First-principles data

Task: estimate the r2SCAN+rVV10 result for C16H20N8O8Zn (space group P-1).
Answer: occupation n_3d per Zn atom 10, band center ε_3d − E_VBM of occupied Zn states -4.74 eV, occupation n_2p per C atom 2.5, band center ε_2p − E_VBM of occupied C states -5.78 eV, occupation n_2p per O atom 4.9 and band center ε_2p − E_VBM of occupied O states -4.59 eV